{"formula": "zinc-blende gallium arsenide", "sg": "F-43m", "case": "point defect Zr_Ga, charge 0, spin 1/2, about D2 symmetry, nucleus: As with 3 Ga at 2.44 to 2.45 Å and 1 Zr at 2.61 Å, 2.61 Å from the atom with the most spin, mean of 4 alike", "xc": "DD-PBE0 on HSE06 geometries", "quadrupole coupling eQVzz/h of ⁷⁵As [MHz]": -106, "net spin on the atom (in its Voronoi cell) [electrons]": 0.021}
{"formula": "H-passivated Ge(100)-(2×1), each dimer atom bonded to one H", "case": "reaction Ge-H* + ZrCl4 → Ge-ZrCl3* + HCl (ligand exchange on a hydrogen-ended surface), 1.28 nm² cell", "xc": "ωB97M-V//r2SCAN+rVV10", "remark": "not checked against measurements", "activation barrier (from the adsorbed state) [eV]": 1.64, "transition-state energy (relative to the separated reactants) [eV]": 0.95, "reverse barrier (from the adsorbed products) [eV]": 0.28, "overall barrier (largest rise from any state to a later one, desorption included) [eV]": 1.77}
{"formula": "the reaction SiH2F* → SiHF* + H* on Si-terminated ZrSi2(021) (axes c < a < b)", "xc": "rev-vdW-DF2", "Si-H distance in the transition state (breaking bond) [Å]": 2.19, "magnitude of the transition state's imaginary frequency (rigid slab) [cm-1]": 618, "net Bader charge on the adsorbate in the transition state [e]": -0.56, "zero-point correction to the forward barrier [eV]": -0.10}
{"formula": "a 5-atom Re cluster on hydroxylated α-Al2O3(0001), with 15.3 bridging OH per nm²", "case": "lowest form found, unreacted with the surface", "xc": "rev-vdW-DF2", "remark": "the same calculation in r2SCAN+rVV10 missed its lab check; rests on an intact structure that is metastable against reacting with the surface", "binding energy per atom against isolated adatoms (positive if bound) [eV]": 3.80, "energy to detach one atom as an isolated adatom [eV]": 5.15, "energy per atom relative to the bulk metal [eV]": 3.68, "binding energy per atom against free atoms (positive if bound) [eV]": 4.41, "energy to split into adsorbed clusters of 3 and 2 atoms [eV]": 5.91}
{"formula": "β-silicon nitride", "case": "point defect C_Si, net spin 0 μB at charge 0 and 1 μB at charge -1", "xc": "DD-r2SCAN", "remark": "one charge is never the lowest (negative U); such values missed their lab check", "relaxation energy (charge 0, from the geometry of charge -1) [eV]": 1.67, "Huang Rhys factor (charge 0, from the geometry of charge -1)": 21, "effective phonon energy (charge 0, along the 0/-1 configuration coordinate) [meV]": 74, "relaxation energy (charge -1, from the geometry of charge 0) [eV]": 2.02, "Huang Rhys factor (charge -1, from the geometry of charge 0)": 43, "effective phonon energy (charge -1, along the 0/-1 configuration coordinate) [meV]": 43}
{"formula": "amorphous 1:2:1 indium-gallium-zinc oxide", "case": "In atom (bonded to 6 O; 2.74 Å from the defect) at interstitial H (charge -1; as a hydroxyl; nearest metals In at 2.5 Å, Zn at 2.6 Å, In at 2.7 Å, In at 2.7 Å and Zn at 2.8 Å)", "xc": "r²SCAN", "remark": "not checked against measurements; a learned potential made the glass; it may ionize in a larger cell; metals trap two of the electrons, and in HSE06 such forms are almost never as stable as charge +1; includes a lasting rearrangement of the glass; without the cell's charged background, about 0.2 eV higher per unit of positive charge; with the core hole its sign may differ", "initial-state In 1s binding-energy shift (relative to its element's mean in the defect-free film) [eV]": 0.10, "initial-state In 1s binding-energy shift (relative to the same atom without the defect) [eV]": 0.46}
{"formula": "C2H6 adsorbed on bare rutile SnO2(110)", "case": "coverage 0.78 per nm², intact", "xc": "r2SCAN+rVV10", "shortest bond from adsorbate H to surface Sn [Å]": 2.37, "largest change in C-H bond length on adsorption [Å]": 0.015, "largest change in C-C bond length on adsorption [Å]": 0.002}
{"formula": "an α-In2Se3-type monolayer of Ga2S2Se (S-Ga-S-Ga-Se from the bottom)", "case": "relaxed from a polar start, fourfold metal below and sixfold above", "xc": "r2SCAN+rVV10", "lattice constant [Å]": 3.661}
{"formula": "Si2N2O", "sg": "Cmc21", "case": "Al on Si's site next to F on O's site, charge 0, atom: Al with 3 N at 1.79 to 1.80 Å and 1 F at 1.83 Å, part of the defect", "xc": "HSE06 ΔSCF on r2SCAN geometries", "remark": "such values missed their lab check, which had only other elements", "core-level Al 2p binding-energy shift (relative to Al on Si's site at charge -1) [eV]": 1.63}
{"formula": "amorphous In-Ga mixed oxide with a molar In-to-Ga ratio of 3:1", "case": "O atom (neighbours Ga at 1.93 Å (which has 4 O), In at 2.20 Å (5 O), In at 2.37 Å (5 O), In at 2.42 Å (6 O); 3.18 Å from the defect) at an O vacancy (charge 0; the missing O was bonded to 2 In and 2 Ga; nearest metals Ga at 1.7 Å, In at 2.3 Å, Ga at 2.4 Å, In at 2.5 Å and Ga at 3.5 Å), 1 eV broadening, energy scale calibrated to ZnO's measured peak", "xc": "r2SCAN with a full core hole", "remark": "such values missed their lab check; a learned potential made the glass; the structure isn't a minimum in HSE06; it may ionize in a larger cell", "onset of the O K-edge absorption (where the cross-section reaches 0.25 Mb) [eV]": 531.83, "centroid of the O K-edge absorption (over 528 to 548 eV) [eV]": 537.93, "peak energy of the O K-edge absorption (1st of 2 peaks) [eV]": 533.2, "peak energy of the O K-edge absorption (2nd of 2 peaks) [eV]": 539.0}
{"formula": "rutile germanium dioxide", "case": "Al_Ge-F_O associate, charge 0", "xc": "r²SCAN", "remark": "such values missed their lab check", "initial-state O 1s binding-energy shift from the perfect crystal (one atom 1.9 Å from the defect's centre) [eV]": -0.28, "initial-state O 1s binding-energy shift from the perfect crystal (mean over 2 atoms 2.1 Å from the defect's centre) [eV]": -0.46, "initial-state O 1s binding-energy shift from the perfect crystal (one atom 2.2 Å from the defect's centre) [eV]": -0.60, "initial-state Ge 2p binding-energy shift from the perfect crystal (one atom 2.3 Å from the defect's centre) [eV]": 0.34, "initial-state O 1s binding-energy shift from the perfect crystal (one atom 2.8 Å from the defect's centre) [eV]": -0.59, "initial-state Ge 2p binding-energy shift from the perfect crystal (one atom 2.8 Å from the defect's centre) [eV]": 0.34}
{"formula": "surface obtained by adding 13.5 F atoms per nm² to pristine Si(100) with tilted dimers in p(2×2) order", "case": "one impact of a neutral 5 eV F atom, incident along the normal, aimed at a point 0.1 Å from the highest Si atom, on a line that passes 1.30 Å from F 0.8 Å above the top and 1.50 Å from F 0.6 Å above the top, slab at 0 K, depths below the host's highest atom, negative above it", "xc": "r2SCAN molecular dynamics", "remark": "one trajectory, not a mean", "distance from the projectile to its nearest atom (at 1.2 fs) [Å]": 2.86, "distance from the projectile to its nearest atom (at 9.8 fs) [Å]": 2.33, "distance from the projectile to its nearest atom (at 18.3 fs) [Å]": 1.90, "distance from the projectile to its nearest atom (at 28.9 fs) [Å]": 1.33, "distance from the projectile to its nearest atom (at 30.4 fs) [Å]": 1.31, "distance from the projectile to its nearest atom (at 41.3 fs) [Å]": 1.95}